formula & space group & method & result \\
\hline
monoclinic Y6Ge3TeSe2 & C2/m & r²SCAN+rVV10 & nearest neighbours (Y–Ge) 2.84 Å; nearest neighbours (Y–Se) 2.99 Å; nearest neighbours (Y–Te) 3.07 Å \\
tetragonal hafnium iron silicide Hf2FeSi2 & P4/mbm & DFT (r2SCAN) & interband ε2 (0.5 eV) 47; interband ε2 (0.75 eV) 34; interband ε2 (1 eV) 25; interband ε2 (1.25 eV) 24; interband ε2 (1.5 eV) 21; interband ε2 (2 eV) 19 \\
monoclinic hafnium titanium carbide HfTi5C3 & C2/m & DFT (r2SCAN) & interband ε2 (3 eV) 12; interband ε2 (5 eV) 9.5 \\
monoclinic yttrium aluminum silicide Y2AlSi & P2_1/m & DFT (r2SCAN) & mean Bader charge (Y) 1.51 e; mean Bader charge (Al) -0.53 e; mean Bader charge (Si) -2.49 e \\